Calculated properties

| Crystal | Method | Remark | Result |
|---|---|---|---|
| VB2(10-11)/TiB2(10-11) interface | r²SCAN+rVV10 | - | work of separation 6.19 J/m²; shortest distance across 1.74 Å; contact potential 0.0974 eV |
| Si2N2O(110)/SiC(110) [F-43m] interface | r²SCAN+rVV10 | - | work of separation 2.14 J/m²; shortest distance across 1.50 Å; interface dipole 0.00445 eV |
| CoSi2(110)/Dy2O3(110) interface | r²SCAN+rVV10 | this method failed a lab check: work of separation | work of separation 1.61 J/m² |
| Cu(111)/Ba3V2O8(0001) interface | r²SCAN+rVV10 | this method failed a lab check: work of separation | work of separation 0.407 J/m² |